DFT results

aqueous Ti-O scission with OH⁻ as the etching species (Ti(OH)2F-OTi(OH)3 cluster for TiO2), 3 further explicit waters, etchant at 1 mol/L, hydrolysis by LC-ωPBE-D3(BJ)/SMD//B3LYP-D4 (remark: this method missed its lab check; the metal has fewer neighbors than in many solids, so may react far more easily than its film; the metal may hold too few waters; ωB97M-V's barriers on metals are below measured ones; forms with a further bridge, which can be much lower, were left out) → Gibbs free energy of activation ΔG‡ at 25 °C for the greatest climb from the reactants or any previously reached minimum 35.6 kJ mol⁻¹, log10 of the per-bond transition state theory rate in s⁻¹ at 25 °C in 1 M etchant 6.6